Computed values

Si, substitutional zinc adjacent to substitutional boron (ZnSi–BSi), most stable geometry for each charge state / HSE / algebraically smallest eigenvalue of P$_{ij}$, the elastic dipole tensor, in the -1 charge state with E$_{F}$ at the valence-band edge (positive if the crystal expands) -7.9 eV / intermediate principal value of the elastic dipole tensor (positive = expansive) for charge state -1, Fermi level at the VBM -3.1 eV / elastic dipole tensor, max. principal value (q = -1, E$_{F}$ at VBM, > 0 for expansion) -3.1 eV
parallel bilayer of SnSe2 sliding from AbC AbC to AbC BcA stacking, site order: bottom to top, uppercase = anion / DFT-LDA (remark: not checked against measurements) / unit-cell parameter frozen at the single-layer value 3.771 angstrom / sliding barrier (out of AbC AbC stacking) 53.97 meV per unit cell / sliding barrier per area (out of AbC AbC stacking) 4.382 meV/Å² / sliding barrier (out of AbC BcA stacking) 3.62 meV per unit cell / peak interlayer shear stress (out of AbC AbC stacking) 734 MPa
an extra Li atom in amorphous Al3O3N, charge +1, mean over cells / r²SCAN (remark: a learned potential made the glass) / atoms-in-molecules charge of Li at the migration TS 0.87 e / net spin moment at the migration saddle point 0 Bohr magnetons / Li nearest-neighbor distance at the top of the migration barrier 1.79 angstrom / strain energy of the glass at the transition state of migration 1.64 eV
shorted metal-ferroelectric-metal structure of Pca2_1 ZrO$_{2}$(001) with W(110) as top and bottom electrodes, 8-cation-layer film, bcc-W strained to the film lattice, abrupt monodomain model, polarization referenced to the cubic fluorite phase / LDA on r2SCAN+rVV10 geometries (remark: the same calculation in HSE06 missed its lab check) / conduction-band offset from the electrode Fermi level (P away from the interface) 1.35 eV / electron barrier height for polarization directed toward the interface 1.45 eV / E$_{F}$ − E$_{V}$ at the interface that the polarisation points away from 2.46 eV / hole injection barrier at the electrode to which the polarization points 2.36 eV
addition of H⁺ and C$_{2}$F$_{3}$O$_{2}$⁻ to [Hf(OH)$_{4}$(H$_{2}$O)$_{2}$](aq) with loss of H$_{2}$O to produce [Hf(C$_{2}$F$_{3}$O$_{2}$)(OH)$_{3}$(H$_{2}$O)$_{2}$](aq), ligand, in any protonation state: trifluoroacetate / PBE0-D3(BJ)/SMD//B3LYP-D4 with no outer waters and a literature proton hydration energy (remark: not checked against measurements, and ωB97M-V/SMD's mean absolute error on binding constants is 8.1 log units) / log K value for the reaction at 25 °C 9.0
reaction in which OH⁻ cleaves the Ti–N bond of Ti(OH)$_{3}$-NHTi(OH)$_{3}$, a model fragment of an oxidised titanium nitride surface, in an aqueous medium, microsolvated by 3 additional H2O, c(etchant) = 1 mol/L, bond hydrolysis / LC-ωPBE-D3(BJ)/SMD//B3LYP-D4 (remark: this method missed its lab check; includes the metal's uptake of water; the metal may hold too few waters; forms with a further bridge, which can be much lower, were left out) / Gibbs energy change ΔG for forming the prereaction complex from the separated reactants at 25 °C -56.6 kJ mol⁻¹ / Gibbs energy of the transition state relative to the separated reactants (Ti-N breaks and H transfer, 25 °C) -37.9 kJ/mol / relative free energy of the product complex (PC) at 25 °C, with the sum of the isolated reactants set to zero -100.7 kJ mol⁻¹
V_O + N near the interface of a-SiO$_{2}$ on a-InGaZnO$_{4}$, at a depth of 0.3 Å in amorphous SiO$_{2}$ from interface 1 / r²SCAN (remark: one site in one model; a nearby site is lower; a lower state of another sort isn't counted; includes a wider rearrangement of the stack; not checked against measurements) / passivation reaction energy referenced to N$_{2}$ molecules, with the Fermi level at mid-gap of amorphous InGaZnO$_{4}$ (negative = exothermic) 1.21 eV / E$_{reaction}$ (passivation by NH$_{3}$, −3/2 H$_{2}$) at E$_{F}$ = E$_{midgap}$ of a-InGaZnO$_{4}$, negative for exothermic 2.20 eV
overlayer of C$_{6}$H$_{6}$ on Al-terminated Al$_{3}$Ti(110), 1.87 nm² surface supercell / rev-vdW-DF2 (remark: at best metastable in rev-vdW-DF2; a forced packing, past saturation) / φ (coverage 4.3 nm⁻²) 4.17 eV
Si(Hf) substitutional point defect at the 180° domain wall with (010) wall plane in FE orthorhombic Pca2_1 HfO$_{2}$, with the tetragonal pattern kept and the polar layers in register, at -1% biaxial strain across the polar axis, charge 0, defect at (0, 0, 0) of the non-polar parent's cell, one defect per 53 Å² of wall, wall moving with oxygen staying in its cation tetrahedron / r2SCAN+rVV10 (remark: not checked against measurements) / clean-wall barrier for an equal wall area 0.213 eV
Br atom loss from gaseous RuBr$_{2}$ to form RuBr / CCSD(T)//ωB97X-D3(BJ) (remark: not checked against measurements; includes a large, rough spin-orbit shift) / bond cleavage energy at 0 K 3.40 eV
interstitial H in amorphous In-Ga oxide (In:Ga = 1:5), mean over sites / HISS + transition-state theory with r2SCAN prefactors (remark: a learned potential made the glass; not checked against measurements; in r2SCAN it would probably ionise first at some sites) / log10(rate/s⁻¹) at T = 100 °C, metal-bound H hopping to another metal by the lowest-barrier path, charge -1 1.6 / log10(rate/s⁻¹) at T = 250 °C, metal-bound H hopping to another metal by the lowest-barrier path, charge -1 4.9 / log10(rate/s⁻¹) at T = 400 °C, metal-bound H hopping to another metal by the lowest-barrier path, charge -1 6.7
gaseous SeHMe, name: hydrido(methyl)selenium / ωB97M-V//ωB97X-D3(BJ) (remark: not checked against measurements; spin-contaminated; not a one-electron transition, so may not be a spectrum's first strong band; the ion is at best metastable) / anion VDE (anion is a weakly bound complex of fragments) 1.99 eV
cubic ScRu$_{3}$C (scandium ruthenium carbide) (Pm-3m, #221) / GGA-PBEsol (remark: not checked against measurements) / total Fermi surface area, summed over both spins 25.1 Å⁻² / ⟨v$_{F}$⟩ 4.49 ×10⁵ m/s / density of states at the Fermi level 0.607 states/(eV atom)
cubic Al (Fm-3m, #225), freestanding 0.69-nm-thick (111)-oriented thin film, 3 monolayers, 300 K, transport along [10-1] / PBEsol on rescaled r2SCAN geometries (remark: not checked against measurements) / Sharvin conductance per width G$_{Sh}$/W at a Fermi-level offset of -0.2 eV 10.4 G₀/nm / Sharvin conductance per width G$_{Sh}$/W at a Fermi-level offset of -0.1 eV 10.1 G₀/nm / Sharvin conductance per width G$_{Sh}$/W at a Fermi-level offset of +0.1 eV 11.4 G₀/nm / Sharvin conductance per width G$_{Sh}$/W at a Fermi-level offset of +0.2 eV 11.6 G₀/nm
a shorted capacitor of wurtzite Al0.67Sc0.33N (0001) between Ti(0001) electrodes, 8 cation planes thick, ordered alloy with zigzag chains of the rarer cation, hcp Ti strained to fit the film, single domain / PBEsol on r2SCAN+rVV10 geometries (remark: the same calculation in r2SCAN+rVV10 missed its lab check; an electrode reconstructed; an interface reacted; includes any change in the interface's bonding) / change in electron Schottky barrier height on polarization reversal (P away from minus toward the electrode) -0.21 eV
monoclinic InGaZnO$_{4}$ (indium gallium zinc oxide) (P2/m, #10), substitutional tin on the gallium site adjacent to substitutional nitrogen on the oxygen site (SnGa–NO), Ga and Zn ordered in rows, charge +1, spin 1/2, on the O site with 2 Ga and 2 Zn at a mean 2.03 Å, about C1 symmetry, nucleus: Zn with 4 O at 1.93 to 2.04 Å, 2.52 Å from the atom with the most spin / DD-PBE0 on HSE06 geometries (remark: the isotropic part lacks core polarization) / ⁶⁷Zn isotropic hyperfine interaction A$_{iso}$ -18.5 MHz / axial component (A∥ − A$_{iso}$)/2 of the ⁶⁷Zn hyperfine tensor 2.37 MHz